- BeRbCl<sub>3</sub> (space group Cmc2<sub>1</sub>), (010) surface, d<sub>slab</sub> = 20.6 Å: HSE06 calculated minimum direct band gap 6.393 eV
- Co<sub>2</sub>Ir<sub>3</sub>W, (110) thin film, ≈8-Å-thick layer, indices in the ordered crystal's lattice basis: HSE06 calculated band gap 0.0 eV
- NiVZr<sub>6</sub>O<sub>2</sub> (space group Amm2): HSE06 magnetic moment per atom 0.2 μB per atom
- PtPd3Ni4 (space group I4/mmm), (100) surface, 3.8 Å film: GGA-PBEsol DOS near E<sub>F</sub> (about ±0.2 eV) 1.692 states/eV per atom, near-E<sub>F</sub> spin polarization -67.61 %, max. atomic spin moment m<sub>s</sub> 0.901 μB
- Magnéli phase Ti<sub>5</sub>O<sub>9</sub>, titanium-site indium (InTi) (site 1 of 6), on 1 of 10 sublattice sites: r2SCAN+rVV10 DOS near E<sub>F</sub> (about ±0.4 eV) 0.336 states/eV per atom, near-E<sub>F</sub> spin polarization 59.88 %, net magnetic moment of the simulation cell (spin only) 3 μB, max. atomic spin moment m<sub>s</sub> 0.430 μB
- V<sub>3</sub>Ta<sub>2</sub>Hf<sub>2</sub>C<sub>7</sub> (space group R-3m): r²SCAN DOS near E<sub>F</sub> (about ±0.4 eV) 0.410 states/eV per atom
- SrCuBi (space group P-6m2), (11-20) surface, 18.2 Å film: r2SCAN+rVV10+SOC E<sub>vac</sub> − E<sub>F</sub> 3.4 eV
- chalcopyrite copper indium telluride: HSE06 calculated largest E<sub>g</sub> near the Fermi energy 1.065 eV, calculated energy separation between the highest filled and lowest empty states 1.065 eV [measured: band gap = 0.95 eV (chalcopyrite, 298 K)]